Ag2Te (silver telluride) [Cmce]; rev-vdW-DF2; electronic DOS in a window of about ±0.2 eV centered on the Fermi energy 0.106 states/eV per atom
FeMn2Ni [P4/mmm]; LAK (remark: not the ground state); electronic DOS in a window of about ±0.2 eV centered on the Fermi energy 0.610 states/eV per atom; ⟨vF⟩ 3.617 10⁵ m/s; spin polarization near the Fermi level -36.64 %; largest atomic spin magnetic moment 3.329 μ_B
TaNbCN [P4/mmm], -2.4% biaxial strain in the (001) plane; LDA; electronic DOS in a window of about ±0.2 eV centered on the Fermi energy 0.362 states/eV per atom; ⟨vF⟩ 8.890 10⁵ m/s
SnBiBr [P3m1], at 1 GPa; r²SCAN+D3(BJ); electronic DOS in a window of about ±0.2 eV centered on the Fermi energy 0.408 states/eV per atom; ⟨vF⟩ 8.434 10⁵ m/s
NbSeF2 [P4/mmm]; PBEsol; electronic DOS in a window of about ±0.2 eV centered on the Fermi energy 0.485 states/eV per atom; ⟨vF⟩ 4.949 10⁵ m/s; VRH shear modulus G 42.70 GPa; VRH Young's modulus 112.4 GPa; elastic constant C11 246.7 GPa; elastic constant C12 17.34 GPa
ZrIn [Pm-3m]; r2SCAN; electronic DOS in a window of about ±0.2 eV centered on the Fermi energy 1.093 states/eV per atom; ⟨vF⟩ 3.534 10⁵ m/s
Au3Cu4 [Imm2]; r²SCAN+rVV10; electronic DOS in a window of about ±0.2 eV centered on the Fermi energy 0.254 states/eV per atom
KBiRu2O6 [Imm2], -1.5% axial strain in the [001] direction; PBEsol; electronic DOS in a window of about ±0.2 eV centered on the Fermi energy 0.600 states/eV per atom; spin polarization near the Fermi level -13.90 %; largest atomic spin magnetic moment 0.977 μ_B
Nb3S4Se2, nanosheet; PW91; electronic DOS in a window of about ±0.2 eV centered on the Fermi energy 0.914 states/eV per atom
InB3P4 [R3m]; rVV10; electronic DOS in a window of about ±0.2 eV centered on the Fermi energy 0.199 states/eV per atom
TiSnAs2S2 [Imm2]; PBE; electronic DOS in a window of about ±0.2 eV centered on the Fermi energy 0.544 states/eV per atom
AuMg3 [P63/mmc]; PBE+D4 (remark: doubtful); electronic DOS in a window of about ±0.2 eV centered on the Fermi energy 0.270 states/eV per atom
ordered Ta0.4Nb0.6N [R-3m], at 20 GPa; PBEsol; electronic DOS in a window of about ±0.2 eV centered on the Fermi energy 0.412 states/eV per atom
Ge2SbGaTe5 [P3m1], -1.5% (0001) biaxial strain; LDA (VWN); electronic DOS in a window of about ±0.2 eV centered on the Fermi energy 0.338 states/eV per atom
KGeBiBr2 [P-6m2], at 1.5 GPa; PBEsol; electronic DOS in a window of about ±0.2 eV centered on the Fermi energy 1.025 states/eV per atom
P2O2Se [I4/mmm]; PBEsol (remark: doubtful); electronic DOS in a window of about ±0.2 eV centered on the Fermi energy 0.106 states/eV per atom